First-principles data

La on Zr's site next to a vacancy of O in monoclinic ZrO2 (P21/c) (charge -2, spin 1/2, on the O site with 3 Zr at a mean 2.09 Å, about C1 symmetry, nucleus: Zr with 7 O at 2.06 to 2.26 Å, 3.55 Å from the atom with the most spin) was studied in HSE06 (remark: hardly checked against measurements for such a metal; the orbital term is left out, and may be large; the isotropic part lacks core polarization), where its b(⁹¹Zr) (axial hf coupling, A∥ = a + 2b) equals -0.72 MHz.